## bare W(110), surface W atom (bonded to 10 W, and to O of the adsorbate; 0.1 Å above the adsorbate-free surface's top heavy atom; one of 2 alike) beside the adsorbed product of the step MoO2Cl* → MoO2* + Cl* (earlier: MoO2Cl2 dissociates at its bond to Cl), coverage 0.88 per nm²
r²SCAN on r²SCAN+rVV10 geometries results
remark: the product may have lower forms
net Bader charge of the tungsten atom in the ground state: 0.29 e
Bader atomic charge q(W) in the core-hole final state, hole charge counted: -0.28 e
range of initial-state W 4f7/2 core-level shifts among like atoms (max − min): 0.23 eV